DFT results

Task: estimate the RPA@r2SCAN result for GaPO4 in F-43m.
Answer: ΔEf -2.22 eV atom⁻¹
In experiments on GaPO4 (trigonal, P3121), the formation enthalpy is -1413 kJ/mol.

Task: estimate the vdW-DF-C09 result for CdPt5 in P4/mmm.
Answer: ΔEf -0.12 eV atom⁻¹